Calculated properties

copper (Cu) (Fm3̄m), cleavage through a sheet of interstitial H in the (110) plane, 1 H per 4 primitive in-plane unit cells (planar density 2.77 × 10¹⁴ cm⁻²), electrically neutral cell, fracture plane between layers initially 1.26 Å apart / r2SCAN+rVV10 on r2SCAN geometries / change in relaxed cleavage energy per hydrogen atom (energy of segregation from the crystal to the cleaved surface, negative means embrittlement) -0.68 eV / relative change in relaxed cleavage energy compared with the pristine crystal -7.1 %